Relaxed structures from a DFT study of Pd on C's site in C (Fd-3m)

They can include metastable forms, forms that only their symmetry keeps from distorting, and reference structures, such as a clean host or a free molecule. Many lattices were held, and may come from another functional. Learned potentials proposed many of the starting structures, and made any amorphous part.

A supercell with the defect (215 C and 1 Pd atoms, charge -1, net moment 1 μB), relaxed in HSE06:
216
Lattice="0 0 10.6793 0 -10.6793 0 10.6793 0 0" pbc="T T T"
C 4.206 -6.862 0.244
C 2.04 -4.715 0.263
C 0.442 -10.237 0.445
C 4.007 -10.238 0.443
C 7.574 -10.244 0.445
C 2.228 -8.459 0.447
C 5.824 -8.493 0.444
C 9.341 -8.459 0.444
C 0.435 -6.672 0.446
C 7.569 -6.677 0.442
C 5.794 -4.897 0.445
C 9.34 -4.893 0.443
C 0.408 -3.079 0.445
C 4.002 -3.11 0.448
C 7.568 -3.111 0.444
C 2.223 -1.332 0.443
C 5.788 -1.333 0.444
C 9.336 -1.327 0.445
C 6.695 -9.365 1.332
C 10.215 -9.364 1.338
C 3.115 -9.347 1.335
C 4.938 -7.603 1.309
C 8.454 -7.567 1.335
Pd 3.114 -5.808 1.337
C 6.68 -5.785 1.334
C 10.229 -5.784 1.335
C 1.295 -3.967 1.313
C 8.454 -4.002 1.335
C 3.115 -2.222 1.335
C 6.693 -2.206 1.337
C 10.215 -2.206 1.333
C 1.333 -0.445 1.335
C 4.896 -0.445 1.335
C 8.455 -0.446 1.335
C 1.292 -7.602 1.358
C 4.934 -3.968 1.358
C 2.223 -10.237 2.227
C 5.789 -10.237 2.225
C 9.336 -10.243 2.225
C 0.407 -8.492 2.226
C 4.003 -8.459 2.221
C 7.568 -8.46 2.225
C 5.794 -6.673 2.223
C 9.34 -6.677 2.227
C 0.435 -4.895 2.225
C 7.568 -4.893 2.227
C 2.227 -3.109 2.223
C 5.821 -3.079 2.225
C 9.341 -3.11 2.226
C 0.441 -1.332 2.225
C 4.006 -1.332 2.227
C 7.572 -1.327 2.225
C 2.02 -6.864 2.429
C 4.189 -4.714 2.41
C 1.327 -9.359 3.122
C 4.893 -9.345 3.113
C 8.452 -9.348 3.117
C 6.677 -7.564 3.114
C 10.218 -7.572 3.124
C 8.454 -5.785 3.117
C 6.689 -3.998 3.122
C 10.231 -4.005 3.115
C 1.336 -2.224 3.114
C 4.902 -2.211 3.122
C 8.456 -2.222 3.117
C 3.115 -0.445 3.117
C 6.677 -0.443 3.117
C 10.231 -0.447 3.117
C 3.091 -7.602 3.157
C 1.287 -5.804 3.162
C 4.936 -5.763 3.156
C 3.137 -3.967 3.155
C 0.441 -10.241 4.009
C 4.005 -10.237 4.008
C 7.564 -10.234 4.006
C 2.224 -8.491 4.043
C 5.783 -8.453 4.003
C 9.337 -8.459 4.01
C 0.403 -6.674 4.047
C 4.003 -6.672 4.014
C 7.568 -6.675 4.009
C 2.225 -4.896 4.015
C 5.822 -4.895 4.042
C 9.34 -4.894 4.01
C 0.446 -3.116 4.004
C 4.005 -3.079 4.041
C 7.571 -3.111 4.009
C 2.224 -1.332 4.009
C 5.788 -1.329 4.008
C 9.345 -1.336 4.006
C 3.112 -9.364 4.914
C 6.674 -9.344 4.894
C 10.232 -9.347 4.897
C 1.326 -7.572 4.911
C 4.894 -7.564 4.897
C 8.452 -7.567 4.898
C 3.114 -5.784 4.9
C 6.694 -5.782 4.914
C 10.212 -5.787 4.917
C 1.335 -4.005 4.898
C 4.902 -3.998 4.91
C 8.456 -4.002 4.898
C 3.117 -2.206 4.914
C 6.676 -2.223 4.897
C 10.235 -2.225 4.894
C 1.332 -0.447 4.898
C 4.897 -0.443 4.897
C 8.454 -0.445 4.896
C 2.225 -10.243 5.793
C 5.786 -10.234 5.784
C 9.343 -10.236 5.786
C 0.44 -8.459 5.792
C 4.005 -8.459 5.788
C 7.564 -8.456 5.784
C 2.222 -6.677 5.789
C 5.789 -6.675 5.788
C 9.335 -6.675 5.794
C 0.44 -4.894 5.789
C 4.007 -4.893 5.789
C 7.573 -4.895 5.793
C 2.224 -3.11 5.788
C 5.789 -3.111 5.791
C 9.345 -3.114 5.784
C 0.444 -1.336 5.784
C 4.005 -1.327 5.793
C 7.565 -1.334 5.785
C 1.332 -9.348 6.677
C 4.897 -9.348 6.672
C 8.454 -9.346 6.675
C 3.115 -7.567 6.675
C 6.678 -7.567 6.672
C 10.231 -7.567 6.677
C 1.332 -5.785 6.675
C 4.897 -5.785 6.674
C 8.455 -5.785 6.674
C 3.115 -4.003 6.675
C 6.678 -4.002 6.676
C 10.231 -4.002 6.673
C 1.332 -2.222 6.673
C 4.897 -2.222 6.676
C 8.454 -2.224 6.675
C 3.115 -0.446 6.674
C 6.675 -0.445 6.674
C 10.233 -0.445 6.675
C 0.444 -10.234 7.566
C 4.005 -10.244 7.556
C 7.566 -10.236 7.563
C 2.225 -8.459 7.561
C 5.79 -8.459 7.557
C 9.345 -8.456 7.565
C 0.441 -6.675 7.562
C 4.007 -6.677 7.56
C 7.575 -6.675 7.554
C 2.223 -4.893 7.561
C 5.79 -4.894 7.56
C 9.336 -4.894 7.556
C 0.441 -3.11 7.558
C 4.006 -3.111 7.561
C 7.564 -3.114 7.565
C 2.225 -1.327 7.557
C 5.786 -1.336 7.565
C 9.344 -1.334 7.564
C 3.118 -9.364 8.435
C 4.904 -7.572 8.438
C 3.115 -5.785 8.449
C 6.697 -5.787 8.432
C 10.215 -5.782 8.435
C 1.327 -3.998 8.44
C 3.112 -2.207 8.436
C 6.677 -9.347 8.452
C 10.235 -9.344 8.455
C 1.336 -7.564 8.452
C 8.457 -7.567 8.451
C 4.894 -4.006 8.452
C 8.453 -4.002 8.451
C 6.674 -2.225 8.455
C 10.232 -2.223 8.452
C 1.333 -0.443 8.452
C 4.897 -0.448 8.451
C 8.455 -0.445 8.454
C 2.225 -10.237 9.341
C 5.789 -10.242 9.34
C 9.346 -10.234 9.343
C 0.447 -8.453 9.346
C 4.006 -8.492 9.305
C 7.572 -8.459 9.34
C 2.227 -6.673 9.335
C 5.827 -6.674 9.302
C 9.341 -6.675 9.34
C 0.407 -4.895 9.307
C 4.005 -4.897 9.336
C 7.569 -4.894 9.339
C 2.225 -3.08 9.308
C 5.784 -3.116 9.345
C 9.338 -3.11 9.34
C 0.441 -1.329 9.341
C 4.005 -1.333 9.341
C 7.564 -1.336 9.343
C 4.903 -9.359 10.226
C 1.336 -9.345 10.236
C 8.457 -9.348 10.232
C 3.141 -7.603 10.191
C 6.691 -7.572 10.225
C 10.232 -7.564 10.235
C 1.294 -5.763 10.194
C 4.942 -5.808 10.187
C 8.455 -5.785 10.232
C 3.091 -3.968 10.196
C 6.677 -4.005 10.235
C 10.22 -3.997 10.227
C 1.328 -2.211 10.227
C 4.894 -2.225 10.235
C 8.453 -2.222 10.232
C 3.115 -0.445 10.233
C 6.678 -0.448 10.232
C 10.232 -0.443 10.232
